1. Er₅Tl₃ [I4/mcm]: r²SCAN Tl–Tl nearest-neighbor distance 3.04 Å, first-neighbor distance r(Er–Tl) 3.08 Å
2. (NH3)2·H2O [P21/c]: r2SCAN+rVV10 average N Bader charge -1.19 e, average H Bader charge 0.46 e, average O Bader charge -1.31 e
3. Rb₂TeCl₂F₄ [I4/mmm]: r2SCAN+rVV10 E(VB) − E(VB−1) 1.83 eV
4. Sr₄Pd₃Si [Pmm2]: r²SCAN interband part of Im ε(ω) at a photon energy of 0.5 eV 30, interband part of Im ε(ω) at a photon energy of 0.75 eV 24, interband part of Im ε(ω) at a photon energy of 1 eV 22, interband part of Im ε(ω) at a photon energy of 1.25 eV 16, interband part of Im ε(ω) at a photon energy of 1.5 eV 14, interband part of Im ε(ω) at a photon energy of 2 eV 12
5. RuRh₅Pd₂ [I4/mmm]: r²SCAN per-atom electron population of the occupied Ru(4d) states 7.1, normalized first moment of the occupied Ru 4d projected density of states about EF -3.26 eV, per-atom electron population of the occupied Rh(4d) states 8.1, normalized first moment of the occupied Rh 4d projected density of states about EF -3.03 eV, per-atom electron population of the occupied Pd(4d) states 9.2, normalized first moment of the occupied Pd 4d projected density of states about EF -3.13 eV
6. BaCuTe₂O₇ [Ama2]: r²SCAN DOS effective mass md* of the conduction band 3.9 m₀, effective DOS Nc (T = 300 K) 2e+20 cm⁻³, energy of the next same-spin conduction band above the lowest conduction band 0.01 eV, mh 6.2 m₀, DOS effective mass m*_DOS (holes) 8.1 m₀, effective valence band density of states (300 K) 5.8e+20 cm⁻³
7. MnSbS₃ [Pnma]: r2SCAN+rVV10 E_f -0.61 eV atom⁻¹
8. YPtCuGa2 [P4/nmm]: r²SCAN unscreened intraband plasma energy 5.43 eV, smallest eigenvalue of the unscreened plasma frequency tensor 4.15 eV, lowest plasmon energy ħω_pl 14.26 eV, −Re(ε)/Im(ε) at a wavelength of 633 nm 0.73, solar-weighted absorptance of an optically thick sample 33 %, luminous transmittance of a 10 nm thick film 37 %
9. Ti₄Mn₃Pt [Pmmm]: r²SCAN E_f -0.37 eV atom⁻¹
10. K2TlVCl6 [P-1]: r2SCAN+U+rVV10 energy separation to the next valence band of the same spin 0.04 eV
11. Ca₃Mg₄Zn₄ [Immm]: r²SCAN stiffness matrix element C11 48.3 GPa, stiffness matrix element C12 40.5 GPa, stiffness matrix element C13 27.9 GPa, stiffness matrix element C22 55.6 GPa, stiffness matrix element C23 19.2 GPa, stiffness matrix element C33 74.6 GPa
12. iodosodalite (Na₄Al₃Si₃O₁₂I): r²SCAN DOS effective mass md* of the conduction band 0.46 m₀, effective DOS Nc (T = 300 K) 7.8e+18 cm⁻³, splitting between the lowest and second-lowest conduction bands 1.64 eV, DOS effective mass m*_DOS (holes) 43 m₀, effective valence band density of states (300 K) 7e+21 cm⁻³, E(VB) − E(VB−1) 0.00 eV
13. Ca₃Zn₃Ga [C2/m]: r²SCAN absorption cross section per unit volume of a small sphere in water from 400 to 700 nm 29 μm²/μm³, absorption cross section per unit volume of a small sphere in water from 700 to 1350 nm 5.3 μm²/μm³
14. MnCrI₄ [C2/m]: r2SCAN+U+rVV10 mh* (∥ b) 0.39 m₀, hole effective mass at 3° from the a axis 1.8 m₀, hole effective mass mh* at 3° from the (001) normal 12 m₀
15. C₉H₁₄GdN₃O₁₀ [P1̄]: r2SCAN+rVV10 average spin moment per Gd atom including induced moments 7 Bohr magnetons
16. La3PdGa10 [Pmmm]: r²SCAN absorption cross section per unit volume of a small sphere in water from 400 to 700 nm 13 μm²/μm³, absorption cross section per unit volume of a small sphere in water from 700 to 1350 nm 4.4 μm²/μm³
17. 2H-NbS₂: r2SCAN+rVV10 per-atom electron population of the occupied Nb(4d) states 4.0, per-atom electron population of the occupied S(3p) states 4.4, normalized first moment of the occupied S 3p projected density of states about the VBM -3.00 eV
18. Ti3Zn2Ga [Cmmm]: r²SCAN first-neighbor distance r(Ti–Zn) 2.77 Å, first-neighbor distance r(Ti–Ga) 2.79 Å
19. RbKTiO3 [P21/m]: r²SCAN electric field gradient Vzz at Rb -2.03 ×10²¹ V/m², EFG asymmetry (Rb) 0.28, absolute value of the nuclear quadrupole coupling constant of rubidium 6.56 MHz, max. NQR freq. (Rb) 3.32 MHz, electric field gradient Vzz at K -2.47 ×10²¹ V/m², EFG asymmetry (K) 0.38
20. Sc₂S₃ [P1̄]: r²SCAN stiffness matrix element C45 0.0 GPa, stiffness matrix element C46 2.7 GPa, stiffness matrix element C56 0.5 GPa
21. NH₄CrF₄ [P4₂/mbc]: r2SCAN+U+rVV10 shifted to the HSE06 gap photon energy hν at the 1 per micron onset of direct absorption 5.89 eV, computed onset–gap separation (E_onset − E_gap) 0.76 eV, photon energy hν at the 10 per micron onset of direct absorption 6.87 eV, direct optical absorption coefficient α at λ = 589 nm 0.00 per μm, η_max of an ideal 0.5 μm thick solar cell (direct transitions only) 0.0 %
22. K₂ZnP₂O₇ [P4₂/mnm]: HSE computed electronic band gap 6.26 eV
23. C₁₀H₂₀MnO₁₂ [P1̄]: r2SCAN+U+rVV10 bulk modulus B0 25 GPa
24. Sr₄La₂Sb₃O₂ [I4/mmm]: r2SCAN+rVV10 unscreened intraband plasma energy 2.04 eV, smallest eigenvalue of the unscreened plasma frequency tensor 0.25 eV, lowest plasmon energy ħω_pl 0.92 eV, spectral width of the transmission window above the plasmon 0.72 eV, solar-weighted absorptance of an optically thick sample 72 %, luminous transmittance of a 10 nm thick film 52 %
25. K₂CaMgAs₂ [P4̄m2]: r2SCAN+rVV10 energy above the convex hull 15 meV per atom, E_coh 2.93 eV atom⁻¹, crystallographic density Dx 2.76 g/cm^3
26. Hg₄NiF₁₀ [C2/m]: HSE computed electronic band gap 2.26 eV
27. Sc9Hf2Zr [P4/mmm]: r²SCAN (remark: metallic, and in good metals electrons carry most of the heat) ratio of bulk modulus to shear modulus 1.86, speed of longitudinal sound waves 4.73 km s⁻¹, transverse speed of sound 2.65 km s⁻¹, Debye sound velocity vD 2.95 km s⁻¹, Debye characteristic temperature 304 K, κph,min 0.67 W/mK
28. Rb₃KAu₂Sb₂ [Pm]: r2SCAN+rVV10 electron effective mass 0.41 m₀
29. CH₃Cl₃Sn [Pnma]: HSE computed smallest valence-to-conduction band separation at the same k-point 5.08 eV, computed band gap in the presence of spin-orbit coupling 5.07 eV, computed smallest same-k valence-to-conduction gap with SOC 5.07 eV
30. SrPd₂Ge₂ [P4/nmm]: r²SCAN optical dielectric constant (real part, 633 nm) -11, ε″(633 nm) 10
31. U₃NiRu₂Al₃ [P6̄2m], Mössbauer hyperfine parameters of 99Ru: r²SCAN isomeric shift of ruthenium referred to Ru metal 0.23 mm/s, Ru quadrupole interaction eQV_zz 1.11 mm/s, electric field gradient Vzz at Ru 14.3 ×10²¹ V/m², EFG asymmetry (Ru) 0.31
32. BaDyFe₂O₅ [Pmma]: r2SCAN+U mean atoms-in-molecules (AIM) basin volume for Ba 22.1 Å3, mean atoms-in-molecules (AIM) basin volume for Dy 13.0 Å3, mean atoms-in-molecules (AIM) basin volume for Fe 9.2 Å3, mean atoms-in-molecules (AIM) basin volume for O 12.7 Å3